monoclinic HfO2 [P21/c], La on Hf's site next to interstitial Cu, net spin 1 μB at charge +1 and 0 μB at charge 0 by DFT-HSE06 (remark: such values missed their lab check) → lattice relaxation energy in charge state +1, starting from the relaxed structure of charge state 0 1.80 eV, lattice relaxation energy in charge state 0, starting from the relaxed structure of charge state +1 1.45 eV
(101) face of alpha-cristobalite (SiO2) bearing 4.9 fluorine atoms per square nanometer, O atom (bonded to C and Al, and to Si of the surface) of intact adsorbed AlMe2(OiPr), at a coverage of 0.61/nm² by r2SCAN ΔSCF on r2SCAN+rVV10 geometries (remark: not checked against measurements) → shift in oxygen 1s binding energy from that of oxygen bonded to carbon and aluminum in dimethylaluminium isopropoxide vapour 2.75 eV, initial-state part of the O 1s shift (relative to O bonded to C and Al in gaseous AlMe2(OiPr)) 3.44 eV, final-state (screening) part of the O 1s shift (relative to O bonded to C and Al in gaseous AlMe2(OiPr)) -0.69 eV
hydroxylated α-Al2O3(0001) termination with 15.3 μ-OH/nm², C atom (in a molecule with no bond to the surface; bonded to H, O and C) of intact adsorbed benzaldehyde, at a coverage of 0.73/nm² by r2SCAN ΔSCF on r2SCAN+rVV10 geometries (remark: its lab check passed, but had no case like this; less sure, as electrons probably drifted into a level that the hole pulls down) → C 1s binding energy (referenced to the vacuum level of the adsorbate-free surface, calibrated to one measured line) 291.79 eV